## MoSi2 (I4/mmm), interstitial Rh (Rh(i)) diffusion
r²SCAN results
Q_Bader(Rh), lowest-energy state: -2.70 e
m_Rh, lowest-energy state: 0 Bohr magnetons
ground-state relaxation volume: 25.6 Å^3
shortest Rh-Si distance in the lowest-energy state: 2.14 Å
shortest Rh-Mo distance in the lowest-energy state: 2.66 Å

## additional rhodium atom in the amorphous Si4O5N2 matrix, charge: 0, configurational average over supercells
r²SCAN results
remark: a learned potential made the glass
Bader charge of Rh at the highest-energy point of the migration path: 0.09 e
total magnetic moment at the transition state of migration: 1 Bohr magnetons
minimum Rh–neighbour separation at the saddle point of the migration path: 2.25 Å
deformation energy of the glass at the diffusion transition state: 0.80 eV

## Ti3SiC2 (P63/mmc), Rh on C's site
r²SCAN results
q_Bader(Rh): -1.36 e
atomic magnetic moment of rhodium: 0 Bohr magnetons
defect relaxation volume: 16.6 Å^3
shortest rhodium-titanium distance: 2.22 Å
shortest rhodium-silicon distance: 2.71 Å

## additional rhodium atom in the amorphous SrTiO3 matrix, charge state -1, ground-state site in each structural model, averaged over models
r²SCAN results
remark: a learned potential made the glass
QTAIM charge of Rh: -0.40 e
total magnetisation: 0.0 Bohr magnetons